First-principles data

r2SCAN+rVV10//rev-vdW-DF2 run on formation of ring-opened BBB* from cyclo[BBB]* on ruthenium (10-15) (remark: not checked against measurements) finished: reaction energy relative to isolated adsorbed species, without coadsorbate interactions = -0.53 eV
r2SCAN+rVV10//rev-vdW-DF2 run on Mo–O bond scission in MoO((CH3)3CN)* to form Mo((CH3)3CN)* and O* on Mo(321) (remark: this method puts whole depositions too far uphill) finished: reaction energy relative to isolated adsorbed species, without coadsorbate interactions = 0.14 eV
optB88-vdW//rev-vdW-DF2 run on AlH2(CH3CH(CH3)O)(a) → AlH(CH3CH(CH3)O)(a) + H(a) on Al3Ti (110) with Al termination (remark: this method puts whole depositions too far uphill) finished: reaction energy relative to isolated adsorbed species, without coadsorbate interactions = 0.07 eV
HSE06-D3(BJ)//r2SCAN+rVV10 run on otherwise clean GaAs(111)A-2×2, reaction CH3* + H* → CH4(g) (recombinative desorption) at two bonded surface atoms (Ga-CH3 and As-H), slab model with a 1.66 nm² lateral cell (remark: not checked against measurements) finished: reaction energy to the separated products = -0.41 eV, reaction energy to the adsorbed products, before desorption = -0.58 eV, energy of desorption of the gaseous product = 0.17 eV